r²SCAN predicts that Mg3RhIr2Ga3 (P-62m) has a nearest neighbours (Ir–Ga) of 2.59 Å, a nearest neighbours (Rh–Ga) of 2.60 Å and a nearest neighbours (Mg–Ir) of 2.73 Å.
r2SCAN+U+rVV10 gives CsKMn2Br6 (C2/c) a nearest neighbours (Mn–Br) of 2.46 Å, a nearest neighbours (K–Br) of 3.17 Å and a nearest neighbours (Cs–Br) of 3.62 Å.
r²SCAN predicts that double perovskite Ca2InSbO6 has a nearest neighbours (Sb–O) of 1.99 Å, a nearest neighbours (In–O) of 2.15 Å and a nearest neighbours (Ca–O) of 2.32 Å.
r²SCAN gives Ca2RhCu (P2_1/m) a nearest neighbours (Rh–Cu) of 2.45 Å and a nearest neighbours (Ca–Cu) of 2.94 Å.
r2SCAN+U predicts that Na2LiNiCl6 (P1) has a nearest neighbours (Ni–Cl) of 2.25 Å, a nearest neighbours (Li–Cl) of 2.38 Å and a nearest neighbours (Na–Cl) of 2.71 Å.
r²SCAN gives SrAu11Zn (C2/m) a nearest neighbours (Au–Zn) of 2.59 Å, a nearest neighbours (Au–Au) of 2.76 Å and a nearest neighbours (Sr–Au) of 3.31 Å.
r²SCAN predicts that La5Ir2Cu (I4/mcm) has a nearest neighbours (La–Ir) of 2.94 Å and a nearest neighbours (La–Cu) of 3.39 Å.
r²SCAN predicts that K6Cu2O5 (C2/m) has a nearest neighbours (Cu–O) of 1.84 Å and a nearest neighbours (K–O) of 2.57 Å.
r2SCAN+rVV10 predicts that LiTl3Pu2S6 (C2/m) has a nearest neighbours (Pu–S) of 2.68 Å, a nearest neighbours (Li–S) of 2.72 Å and a nearest neighbours (Tl–S) of 3.15 Å.
r²SCAN predicts that La2IrGe3 (Pmm2) has a nearest neighbours (Ir–Ge) of 2.44 Å, a nearest neighbours (Ge–Ge) of 2.51 Å, a nearest neighbours (La–Ir) of 3.12 Å and a nearest neighbours (La–Ge) of 3.20 Å.
r²SCAN gives Pd5AgSb (P4/mmm) a nearest neighbours (Pd–Sb) of 2.63 Å, a nearest neighbours (Pd–Ag) of 2.82 Å and a nearest neighbours (Pd–Pd) of 2.82 Å.
r2SCAN+U predicts that Rb2KNi2F7 (I4/mmm) has a nearest neighbours (Ni–F) of 2.00 Å, a nearest neighbours (K–F) of 2.83 Å and a nearest neighbours (Rb–F) of 2.85 Å.
r²SCAN predicts that Y8SiSe3S4 (R-3m) has a nearest neighbours (Y–S) of 2.75 Å, a nearest neighbours (Y–Si) of 2.79 Å and a nearest neighbours (Y–Se) of 2.90 Å.
r²SCAN gives CePdSn (Pnma) a nearest neighbours (Pd–Sn) of 2.73 Å and a nearest neighbours (Ce–Pd) of 3.13 Å.
r²SCAN gives Mo3Rh4 (Immm) a nearest neighbours (Rh–Rh) of 2.68 Å and a nearest neighbours (Mo–Rh) of 2.69 Å.
r²SCAN gives La4IrGa12 (Im-3m) a nearest neighbours (Ir–Ga) of 2.59 Å, a nearest neighbours (Ga–Ga) of 2.88 Å and a nearest neighbours (La–Ga) of 3.13 Å.